Computed values

Within HSE06 on r2SCAN geometries, an O atom (neighbours Zn at 1.90 Å (which has 4 O), Zn at 1.95 Å (3 O), Zn at 2.00 Å (4 O), Zn at 2.09 Å (5 O); 3.51 Å from the defect) at an O vacancy (charge +1; the missing O was bonded to 2 Ga and 1 Zn; nearest metals Ga at 2.3 Å, Zn at 2.7 Å, Ga at 3.2 Å, Ga at 3.3 Å and Zn at 3.5 Å) in amorphous InGaZnO4 (remark: a learned potential made the glass; this form is never the stable one in HSE06) is found to have an atomic s spin population ρs in the PAW sphere of 0.005 electrons and a p spin population ρp inside the atom's PAW sphere of 0.060 electrons.